Calculated properties

Hf2ZnO5 (P21/c) | r²SCAN | calculated band gap: 3.84 eV
SnCr2O5 (C2/c) | r2SCAN+U+rVV10 | calculated band gap: 2.83 eV
Ir5Os2Ru3Re2 (Pm) | r²SCAN | calculated band gap: 0.00 eV
Cr2N (Pnnm) | r²SCAN | calculated band gap: 0.00 eV [experimental value: Cr2N (P-31m): band gap 0 eV (metallic, no gap)]
ZrO2 (Pbca) | r²SCAN | calculated band gap: 4.37 eV [experimental value: ZrO2 (phase not stated): band gap 5.7 eV (approximate)]
SnHgPd (F-43m) | HSE06 | calculated band gap: 0.00 eV
AlCu5La12Si3Se9S19 (P1) | HSE06 | calculated band gap: 2.53 eV
TiAl2InO6 (P-31m) | r2SCAN+U | calculated band gap: 0.34 eV
L21 AlVCo2 | r²SCAN | calculated band gap: 0.00 eV
Mn4CaRb2P4 (I4/mmm) | HSE06 | calculated band gap: 1.05 eV
AlPO4 (Cmmm) | DD-r2SCANH | calculated band gap: 7.13 eV [experimental value: AlPO4 (phase not stated): optical gap 8.1 eV]
RbU2O6 (P4mm) | r2SCAN+U | calculated band gap: 1.53 eV
Fe2CdTe4 (I-4) | HSE06 | calculated band gap: 1.27 eV
Pd3Nd2Sb4 (P4mm) | r2SCAN+rVV10 (remark: 4f levels left out) | calculated band gap: 0.00 eV
TaBO4 (I41/a) | HSE06 | calculated band gap: 4.76 eV
LiH (F-43m) | HSEsol | calculated band gap: 5.13 eV
Pd6NiSb (P4/nmm) | r²SCAN | calculated band gap: 0.00 eV
TaZrN3 (R3c) | r²SCAN | calculated band gap: 1.97 eV
ordered Sn0.75Si0.25 (Im-3m) | r²SCAN | calculated band gap: 0.00 eV
InScPt2Te5 (P-1) | r2SCAN+rVV10 | calculated band gap: 0.00 eV
InHg2LiS4 (I-4) | HSE06 | calculated band gap: 1.88 eV
CoMnGaCrN4 (P3m1) | r²SCAN | calculated band gap: 0.00 eV
Nb2TaLiN4 (Pmma) | r²SCAN | calculated band gap: 0.00 eV
modified pyrochlore Fe2RbF6 | r2SCAN+U | calculated band gap: 0.89 eV
TaHf2InO8 (I-42m), start: r²SCAN | GW (G0W0 from r2SCAN) | calculated band gap: 4.93 eV
Al3C2 (R-3m) | r²SCAN | calculated band gap: 0.00 eV
Mn3ScSi (P21/m) | r²SCAN | calculated band gap: 0.00 eV
Cu2P2O7 (P-1) | HSE06 | calculated band gap: 3.89 eV
Bi2Cu4O (P21) | r2SCAN+rVV10 | calculated band gap: 0.00 eV
Fe2Zn3Ba4Si3O16 (P21) | HSE06 | calculated band gap: 4.45 eV
AgLuCaTe3 (Pnma) | an optimally tuned hybrid with spin-orbit coupling | calculated band gap: 1.49 eV
Mg2GeS4 (Pnma) | HSE06 | calculated band gap: 3.49 eV